Computed values

Hg2CuTi-type Mn$_{2}$CoGe, -0.75% biaxial strain in the (001) plane
functional: GGA-PBEsol
remark: doubtful
cell volume per atom: 11.2 Å³ per atom

HgInN3O6 [R3]
functional: r²SCAN
m$_{e}$*: 0.50 m_e

ZnTiN2 [Pna21]
functional: PET-OMat-S (machine-learned potential)
E$_{form}$: -0.91 eV atom⁻¹

B8 Co3 Fe5 [Cm]
functional: OFR2
DOS spin polarization near E$_{F}$: -47.32 %
max. atomic spin moment m$_{s}$: 1.570 μ_B